First-principles data

With rev-vdW-DF2//PBE0-D3(BJ), we obtain for the gas-phase reaction Pt(CH3)2(CO)2 → Pt(CO)2 + C2H6 (remark: not checked against measurements) a molar enthalpy of reaction at 298 K of -12.0 kJ mol⁻¹.
Calculations on wurtzite AlN with Mg on 8.33% of the cation sites and Ti on 8.33% of the cation sites ((0001) film at +2% biaxial strain, one quasi-random Al40Mg4Ti4N48 cell) with r2SCAN+rVV10 (remark: not checked against measurements) yield a basal-plane static dielectric constant at fixed strain of 8.92 and an ε_zz (static, z ∥ c) at constant strain of 11.71.
Calculations on adsorbed NH + adsorbed O → adsorbed OH + adsorbed N over Mo(110) with non-spin-polarized r2SCAN+rVV10//rev-vdW-DF2 in VASP (remark: the same calculation in rev-vdW-DF2 missed its lab check; these minima needn't be the lowest) yield a forward energy barrier measured from the nearest reactant-side minimum along the reaction path of 1.593 eV and a reverse barrier from the local minimum just after the transition state of 0.647 eV.
With transition-state theory on ωB97M-V//r2SCAN+rVV10, we obtain for the reaction O-[C3H9Si]* + MoO2Br2 → O-MoOBr2(O[C3H9Si])* at a full inhibitor layer of (dimethylamino)trimethylsilane (bound by SiMe3(NMe2) + H* → SiC3H9* + C2H7N; 2.8 per nm²) on a-SiO2 with a surface OH coverage of 4.1 per nm² (1.45 nm² supercell, gas pressure 10 Pa) (remark: not checked against measurements; one patch of a glass that a learned potential made; the product can fall back, so it assumes a further step that takes 1 s; the slab has a lower form; with estimated vibrations) a log10 of the net rate per site in s⁻¹ at 250 °C, ignoring competing reactions of -12.1, a log10 of the net rate per site in s⁻¹ at 400 °C, ignoring competing reactions of -12.1 and a log10 of the net rate per site in s⁻¹ at 550 °C, ignoring competing reactions of -12.5.
Calculations on an O atom (bonded to 2 In and 1 Ga; to 3 In and 1 Ga without the defect; 1.68 Å from the defect) at interstitial H (charge +1; as a hydroxyl; nearest metals In at 2.5 Å, In at 2.7 Å, In at 2.7 Å, In at 2.9 Å and In at 3.0 Å) in amorphous In-Ga oxide (In:Ga = 3:1) with LAK on r2SCAN geometries (remark: such values missed their lab check; a learned potential made the glass; includes a lasting rearrangement of the glass) yield a NQCC C_Q for ¹⁷O of 2.92 MHz.
Calculations on rocksalt MgO with 4 Mg replaced by Be in a supercell of 16 formula units (one quasi-random cell, (001) film at +1% biaxial strain, space group P1, pseudocubic axes a ≤ b, single domain at 0 K and fixed strain) with DFT-PBEsol (remark: the same calculation in r2SCAN+rVV10 missed its lab check; r2SCAN+rVV10 misses the rise in permittivity seen in real (Be,Mg)O films) yield a lowest principal static dielectric constant of 9.25, an intermediate principal static dielectric constant of 9.99 and a highest principal value of the static permittivity tensor of 12.0.
With rev-vdW-DF2//r2SCAN+rVV10, we obtain for the reaction Si-H* + AlMe2(OiPr) → Si-AlMe(OiPr)* + CH4 (ligand exchange on a hydrogen-ended surface) on H-terminated Si(111) (one H per surface Si atom) (slab area 1.15 nm² per cell) (remark: not checked against measurements) a pre-reaction adsorption energy (negative = energetically favorable) of -0.52 eV, a reaction energy with reactants and products at infinite separation of -0.76 eV, a ΔE_rxn from separated reactants to products still adsorbed on the surface of -0.90 eV and an energy required to desorb the gaseous product of 0.14 eV.
With RPBE//rev-vdW-DF2, we obtain for an adlayer of CO on Si-terminated TiSi(210) (axes b < c < a) (0.97 nm² cell) (remark: not checked against measurements; a forced packing, past saturation) an E_ads per adsorbate at 14.4 nm⁻² (average, negative = bound) of -0.13 eV.
Calculations on the reaction [C4H10O3P]* + Mo(cht)(CO)3 → [C4H10O3P]Mo(cht)(CO)2* + CO (Mo(cht)(CO)3 = tricarbonyl(cycloheptatriene)molybdenum) at a full inhibitor layer of butylphosphonic acid (bound by BuPO3H2 → PC4H10O3* + ½ H2; 5.6 per nm²), less one molecule per cell, on TiN(100) (clean surface) (simulation cell cross-section 1.78 nm²) with r2SCAN+rVV10 (remark: not checked against measurements; a higher saddle may lie on the way; a spectator ligand has slipped on or left its metal) yield an apparent barrier (transition state vs. separated reactants) of 2.84 eV.
Calculations on W in place of one Ni atom 0.7 Å below the Si-terminated NiSi2(111) surface with rev-vdW-DF2 (remark: this method missed its lab check on pure metals) yield a substitution energy of W for Ni relative to solid W and ferromagnetic bulk Ni of 2.07 eV and a segregation energy relative to the equivalent site 3.8 Å below the surface (negative if this site is favored) of -0.29 eV.
Calculations on interstitial H near the interface of amorphous HfO2 on amorphous InGaZn4O7 (6.4 Å into the amorphous InGaZn4O7 from interface 2, bonded to 1 O at charge +1, bonded to 1 Ga at charge -1) with TASK (remark: one site in one model; a metastable level in HSE06; the glass itself may hold the carrier; the same calculation in HSE06 missed its lab check) yield a (0/-1) charge transition level above the VBM of amorphous InGaZn4O7 of 0.68 eV.
Calculations on a Zn atom (bonded to 4 O; 3.92 Å from the defect) at an O vacancy (charge +2; the missing O was bonded to 4 In; nearest metals In at 2.4 Å, In at 2.6 Å, In at 2.6 Å, In at 2.7 Å and Ga at 3.8 Å) in amorphous In-Ga-Zn-O (In:Ga:Zn = 3:2:1) with DFT-r2SCAN (remark: such values missed their lab check; a learned potential made the glass) yield a C_Q(⁶⁷Zn) of 17.3 MHz and an EFG asymmetry parameter η of 0.60.
With r2SCAN+rVV10, we obtain for Na adatom on a free-standing 1T-HfS2 monolayer with a nearest-neighbour S divacancy across the layer, one vacancy in the top and one in the bottom face (at the saddle point for penetration through the sheet) a perpendicular distance from the mid-plane of the sheet of 1.81 Å, a q_Bader(Na) of 0.88 e, a distance of closest approach between Na and S atoms of 2.78 Å, a distance of closest approach between Na and Hf atoms of 3.40 Å and a deformation energy of the sheet of 2.32 eV.
Calculations on the reactant complex of the gas-phase oxidative addition Rh(C2H4)Cp + CH4 → RhH(C2H4)(CH3)Cp (in the singlet electronic state) with PBE0-D3(BJ)//ωB97X-D3(BJ) (remark: not checked against measurements) yield a ΔH(298 K) relative to separated reactants of -32.0 kJ mol⁻¹.
With harmonic transition-state theory on rev-vdW-DF2, we obtain for the elementary step Al(CH3)ClI* + * → AlClI* + CH3* on Al-terminated Al3Ti(110) (remark: this method missed its lab check on barriers) a lg(k_fwd/s⁻¹) at 200 °C of 8.7, a lg(k_fwd/s⁻¹) at 300 °C of 9.3, a lg(k_fwd/s⁻¹) at 400 °C of 9.7, a 300 °C reverse rate constant per site at unit coverages, log10(k/s⁻¹) of 11.3 and a log10 of the reaction probability per incident gas molecule at 300 °C of 0.0.
Calculations on interstitial Mg in amorphous MgAl2O4 (defect charge +2, ensemble average over cells) with r2SCAN+rVV10 on r2SCAN geometries (remark: not checked against measurements; a learned potential made the glass) yield a barrier for 10 Å migration out of its deepest site of 1.92 eV.
With DFT-r2SCAN, we obtain for a boron-for-aluminum substitution next to a lithium-for-aluminum substitution (BAl–LiAl) in wurtzite AlN (lowest formation energy configuration for each q) (remark: not checked against measurements) a ΔV_rel (q = -2, E_F = E_V) of -6.1 Å³, a relaxation volume in charge state -2 with the Fermi level at the conduction band minimum of -19.6 Å³, a rate of change of the formation energy with equibiaxial tensile strain in (001), charge -2, Fermi level at the top of the valence band of -125 meV/%, a rate of change of the formation energy with uniaxial-stress tensile strain along [100], q = -2, Fermi energy at the valence band edge, lowest value over orientations of -69 meV/% and a maximum strain derivative of the defect formation energy over orientations, uniaxial tension along [100], charge state -2, Fermi level at the VBM of -26 meV/%.
With r2SCAN + Boltzmann transport, we obtain for annealed hcp Ru(0001) surface with 7.9 randomly deposited N atoms per nm² (sample-averaged (N = 2), 101 Å² surface area per cell) (remark: this method missed its lab check) a diffuse scattering fraction 1 - p (0 for specular scattering) of 0.794 and a surface-scattering contribution to the resistivity–thickness product per surface, thick-film limit of 5.68 μΩ cm nm.
With optB88-vdW//rev-vdW-DF2, we obtain for the reaction Co(Cp)* → Co(cyclo[CCHCHCHCH])* + H* on Si-terminated CoSi2(111) (remark: the same calculation in rev-vdW-DF2 missed its lab check) an E_a from the adsorbed reactant of 2.02 eV.
Calculations on the second transition state in the aqueous cleavage of the Si-O bond of Si(OH)3-OPO(OH)2 (a cluster model of phosphosilicate glass) by water (3 further explicit waters, in pure water, associative path; at this point: H transfer) with B3LYP-D4/C-PCM yield a distance between the central Si and the leaving O of 1.815 Å and a modulus of the imaginary frequency ω_i of 559 1/cm.
Calculations on the second intermediate species in Si–N bond rupture through attack of H2PO4⁻ on Si(NH2)2F-NHSiH3 (a molecular model of silicon nitride) in aqueous medium (3 further explicit waters, etchant at 1 mol/L, associative path; at this point: adduct) with B3LYP-D4/C-PCM yield a distance between the central Si and the leaving N of 1.964 Å, a new Si–O bond length of 1.655 Å and an angle of the new bond relative to the bond to the leaving group of 91 degrees.
Calculations on an antiparallel bilayer of HfSe2 midway between AbC AcB and AbC BaC stacking (under a vertical pressure of 1 GPa, sites lettered from the bottom, anions in capitals) with optB86b-vdW (remark: not checked against measurements; sensitive to the choice of valence shells) yield a total energy (enthalpy) minus that of the AbC AcB stacking of 19.10 meV per unit cell and a van der Waals gap (distance between facing atomic planes) of 3.065 Å.
With optB88-vdW//rev-vdW-DF2, we obtain for the reaction CCC* → C2* + C* on Si-terminated C54-TiSi2(111) (remark: not checked against measurements; the surface itself rearranges) a reaction energy at infinite separation of the adsorbed species of 0.16 eV.
Calculations on one Xe atom in amorphous SiC:H dielectric whose H atomic fraction is 42% (represented by Si40C44H60) (at the bottleneck of one cell, in a ring of 10 Si and 10 C atoms, centered 1.31 Å from the nearest atom of the unperturbed glass, shortest contact Xe–H 2.27 Å) with transition-state theory on r2SCAN+rVV10 (remark: not checked against measurements; the glass is a bond-switching model; uncertain by an order of magnitude or more; a real film may be far more permeable) yield a decadic logarithm of the gas permeability coefficient in mol·m⁻¹·s⁻¹·Pa⁻¹ for that cell at infinite dilution and 25 °C of -77.0, a decadic logarithm of the gas permeability coefficient in mol·m⁻¹·s⁻¹·Pa⁻¹ for that cell at infinite dilution and 200 °C of -53.9 and a decadic logarithm of the gas permeability coefficient in mol·m⁻¹·s⁻¹·Pa⁻¹ for that cell at infinite dilution and 400 °C of -42.2.
Calculations on RuO4 on bare alpha-MoO3(010) (not dissociated, surface concentration 0.77E14 cm-2) with r2SCAN+rVV10 (remark: not checked against measurements) yield an adsorption energy (negative if bound) of -0.40 eV.
Calculations on Mg on Si's site in 4H-SiC (P63mc) (4H polytype, charge 0, spin 1, on the quasi-cubic site of Si, about Cs symmetry, nucleus: Si with 4 C at 1.85 to 1.89 Å, 1.85 Å from the atom with the most spin, mean of 2 alike) with r2SCAN on HSE06 geometries (remark: the isotropic part lacks core polarization) yield an isotropic HFCC of ²⁹Si of 12.9 MHz and an anisotropic ²⁹Si hyperfine constant b (A∥ = a + 2b) of -0.39 MHz.
With ωB97M-V//r2SCAN+rVV10, we obtain for Hf(NMe2)4 adsorbed on bare anatase TiO2(101) (coverage 0.52 per nm², intact) (remark: not checked against measurements; partly dissociated, with a bond stretched by over 18%) an adsorption energy (negative if bound) of -3.84 eV.
With ωB97M-V/SMD//B3LYP-D4, we obtain for water attack on cluster-modeled WO3 (WO2(OH)-OWO2OH) with W-O bond rupture in aqueous solution (hydrolysis pathway, in pure water, 3 extra water molecules treated explicitly) (remark: this method missed its lab check; includes the metal's uptake of water; the metal may hold too few waters; forms with a further bridge, which can be much lower, were left out) a G(reactant complex) − G(separated reactants) at 25 °C of -37.5 kJ mol⁻¹, a transition-state Gibbs energy with respect to the separated reactants (W–O scission, 25 °C) of 14.6 kJ mol⁻¹ and a free energy of the product complex with respect to the isolated reactants at 25 °C of 8.7 kJ mol⁻¹.
With r2SCAN+rVV10, we obtain for the reaction Ta(NMe2)5 → Ta(NMe2)4* + NMe2* (Ta(NMe2)5 = pentakis(dimethylamido)tantalum) at a full inhibitor layer of (dimethylamino)trimethylsilane (bound by SiMe3(NMe2) → SiC5H14N* + ½ H2; 2.0 per nm²), less one molecule per cell, on bare W(110) (1.48 nm² cell) (remark: not checked against measurements; its electronic state is in doubt; the top may be a constrained point on the way into the layer) an activation barrier relative to the adsorbed state of 1.06 eV.
With PBEsol + a Boltzmann size-effect model, we obtain for Ta3AlC2 MAX phase (no grain boundaries, completely diffuse surface scattering, orientation average) (remark: not checked against measurements; its bulk resistivity comes from a calculation that missed its lab check) a resistivity of a 5 nm wide square wire at 295 K of 162 μΩ cm, a resistivity of a 10 nm wide square wire at 295 K of 94.5 μΩ cm, a resistivity of a 20 nm wide square wire at 295 K of 59.7 μΩ cm and a resistivity of a 50 nm wide square wire at 295 K of 38.3 μΩ cm.
With DFT-r2SCAN, we obtain for an O atom (bonded to 4 In; to 3 In without the defect; 2.52 Å from the defect) at interstitial H (charge -1; as H on metal; nearest metals In at 1.9 Å, In at 1.9 Å, In at 2.1 Å, In at 3.0 Å and In at 3.2 Å) in In-Zn-O in the amorphous phase (In:Zn at. ratio 5:1) (remark: not checked against measurements; a learned potential made the glass; usually not the lowest form at this charge; without the cell's charged background, about 0.2 eV higher per unit of positive charge; with the core hole its sign may differ) an initial-state O 1s core-level binding energy shift relative to the O average in the defect-free film of -0.25 eV and a defect-induced initial-state shift in the O 1s binding energy of the same atom of -0.26 eV.
Calculations on an O atom (bonded to 2 In and 2 Zn; to 1 In and 2 Zn without the defect; 2.97 Å from the defect) at an O vacancy (charge 0; the missing O was bonded to 1 In, 1 Ga and 2 Zn; nearest metals Ga at 1.7 Å, Zn at 1.8 Å, Zn at 1.9 Å, In at 2.6 Å and Ga at 3.3 Å) in amorphous In-Ga-Zn-O (In:Ga:Zn = 3:1:2) with LAK on r2SCAN geometries (remark: such values missed their lab check; a learned potential made the glass; the sign means little, as η is near 1) yield a NQCC C_Q for ¹⁷O of 3.65 MHz.